Calculated properties

crystal	space group	case	functional	Bader charge of the B atom in charge state +6 [e]	Bader charge of the B atom in charge state +5 [e]	Bader charge of the B atom in charge state +4 [e]
ordered Sc0.125Al0.875N	Cm	B atom occupying a N lattice site, an ordered alloy, on the 2a site with 4 Al neighbours at a mean 1.94 Å	r²SCAN	2.24	2.23	2.18